First-principles data

Compound  Space group  System  Method  Remark  Result
triclinic Ca2TiSe4  P1  -  r²SCAN  -  net magnetization 0.00 μB/atom
triclinic AgNbO4  P-1  -  r²SCAN  the magnetic order is undecided  net magnetization 0.00 μB/atom
monoclinic Ba2Cu2Se3  C2  -  r²SCAN  -  net magnetization 0.00 μB/atom
tetragonal In2SnO2  I4/mmm  -  r2SCAN+rVV10  -  V/N 18.4 Å³/atom
orthorhombic AgFeSeO4  Imma  -  r2SCAN+U+rVV10  -  V/N 12.6 Å³/atom
Na2CuCoSe2  Pmma  -  r²SCAN  -  density 4.88 g/cm3; energy relative to competing phases 133 meV atom⁻¹; cohesive energy 3.26 eV per atom; DOS(EF) 0.09 per eV per atom
Rb2HgP  R-3m  (11-26) surface  r²SCAN  perhaps lowered by a distortion  specific surface energy 0.26 J m⁻²
orthorhombic CaIrGe2  Cmcm  -  the RPA on formation and cohesion (on r2SCAN's orbitals)  -  formation energy in the random phase approximation -0.52 eV per atom; E_coh (RPA) 4.66 eV per atom